monoclinic Li$_2$Al$_2$S$_3$Se (C2) was studied in AFQMC, where its cohesive energy equals 4.231 eV/atom.
Within AFQMC, monoclinic Na$_2$Li$_3$InO$_4$ (C2) is found to have a cohesive energy of 3.773 eV/atom.
Within AFQMC, rhombohedral BaCaS$_2$ (R$\bar{3}$m) is found to have a cohesive energy of 4.846 eV/atom.
monoclinic TeAsI (P2$_1$/m) was studied in AFQMC, where its cohesive energy equals 2.373 eV/atom.
tetragonal Li$_2$MgH$_4$ (I4/mmm) was studied in AFQMC, where its cohesive energy equals 2.304 eV/atom.
Li2GaBO4 (I-4) was studied in AFQMC, where its cohesive energy equals 5.314 eV/atom.
Within AFQMC, trigonal TeAsCl (P3m1) is found to have a cohesive energy of 2.603 eV/atom.
Within AFQMC, rhombohedral ZnSiO$_3$ (R3c) is found to have a cohesive energy of 5.223 eV/atom.
tetragonal Rb$_2$SeCl$_4$Br$_2$ (I4/mmm) was studied in AFQMC, where its cohesive energy equals 2.580 eV/atom.
rock salt SrO (Fm$\bar{3}$m) was studied in AFQMC, where its cohesive energy equals 5.224 eV/atom. As measured, it has a cohesive energy of 1002 kJ/mol (heats of formation).
Within AFQMC, TlGaF6 (R-3) is found to have a cohesive energy of 3.680 eV/atom.
trigonal CaAg$_2$S$_2$ (P$\bar{3}$m1) was studied in AFQMC, where its cohesive energy equals 3.686 eV/atom.
Within AFQMC, tetragonal SnSiS$_4$ (I$\bar{4}$) is found to have a cohesive energy of 3.986 eV/atom.
Li2AgPSeS3 (Cm) was studied in AFQMC, where its cohesive energy equals 3.447 eV/atom.
rhombohedral SrSiO$_3$ (R$\bar{3}$) was studied in AFQMC, where its cohesive energy equals 5.877 eV/atom.
Within AFQMC, triclinic CaMg$_3$P$_2$N$_6$ (P1) is found to have a cohesive energy of 4.671 eV/atom.
orthorhombic IF (Cmcm) was studied in AFQMC, where its cohesive energy equals 1.849 eV/atom.
KSeAsS (Cc) was studied in AFQMC, where its cohesive energy equals 3.089 eV/atom.
tetragonal CdSiP$_2$ (I$\bar{4}$2d) was studied in AFQMC, where its cohesive energy equals 3.500 eV/atom.
Within AFQMC, griceite (LiF) is found to have a cohesive energy of 4.461 eV/atom. Experimentally, it has a cohesive energy of 4.45 eV per atom (from formation heats).
Within AFQMC, monoclinic RbHS (P2$_1$/m) is found to have a cohesive energy of 2.992 eV/atom.
Within AFQMC, monoclinic Al$_2$TeS (C2/m) is found to have a cohesive energy of 3.874 eV/atom.
Within AFQMC, GaSb-I is found to have a cohesive energy of 3.109 eV/atom. In the lab, it shows a cohesive energy of 580 kJ/mol (zinc blende).
Within AFQMC, Cs2AuH5 (I4mm) is found to have a cohesive energy of 2.257 eV/atom.
Within AFQMC, ZnSiN2 (I-42d) is found to have a cohesive energy of 4.927 eV/atom.
Li6NO5I (F-43m) was studied in AFQMC, where its cohesive energy equals 3.794 eV/atom.
tetragonal K$_2$SCl$_4$ (I4/mmm) was studied in AFQMC, where its cohesive energy equals 2.751 eV/atom.
BiAlO2S (P4mm) was studied in AFQMC, where its cohesive energy equals 4.785 eV/atom.
Within AFQMC, CaAl2C2 (P-3m1) is found to have a cohesive energy of 5.152 eV/atom.
rhombohedral MgCN$_2$ (R$\bar{3}$m) was studied in AFQMC, where its cohesive energy equals 5.389 eV/atom.
zinc blende SiGe was studied in AFQMC, where its cohesive energy equals 4.368 eV/atom.
NiAs-type BaO (P63/mmc) was studied in AFQMC, where its cohesive energy equals 5.076 eV/atom. Measurements on BaO (Fm-3m) find a cohesive energy of 984 kJ/mol (heats of formation).